Computed values

HSE06 predicts that SrCa3Ge2O8 (Amm2, orthorhombic) has an average distance from Sr to its 9 nearest neighbors of 2.599 Å. HSE06 gives BaSrSnO4 (Cmcm) an average distance from Sr to its 9 nearest neighbors of 2.805 Å.